Calculated properties

crystal; space group; case; functional; remark; theoretical band gap [eV]; measured
MoAu7; P-6m2; -; PBEsol+SOC; -; 0.0; -
MgSnO2; Imma; -; rVV10; -; 1.8; -
Na2IrF6 (sodium hexafluoroiridate(IV)); P-31m; under 7.5 GPa; HISS; doubtful; 3.2; -
Co5Pd3; R3m; -; PBEsol+DMFT; -; 0.0; -
NaNbTe2; P-6m2; -; HSE; -; 0.7; -
CaTiGe2O7; C2; biaxial ε∥ = -0.5%, (001) plane; HSE; -; 5.0; -
Fe2Mn3Pt; P-3m1; biaxial ε∥ = -2.4%, (0001) plane; revTPSS; -; 0.0; -
Cd3Sn3S4Se2; C2/m; with the lattice vectors of Pb3Sn3S4Se2; HSE; -; 1.0; -
bcc palladium; -; -; HSE; -; 0.0; Pd (Fm-3m): band gap 0 eV (a metal, no gap)
Sc4C; Cmce; -; r²SCAN; -; 0.0; -
PbB2HfO6; R-3; -; HSEsol; -; 5.5; -
CrPd2Ag; P4/mmm; -; HSE; -; 0.0; -
CSe2 (carbon diselenide); Pbcn; -; GW (G0W0 from HSE06); -; 4.8; -
VMo2; I4/mmm; -; GGA-PBEsol; -; 0.0; -
CHI3; P63; under 8 GPa; DFT-LDA; -; 1.3; -
Mg3MoN3; Cmcm; +1.6% biaxial strain parallel to (001), zero out-of-plane strain; r²SCAN-L; -; 0.0; -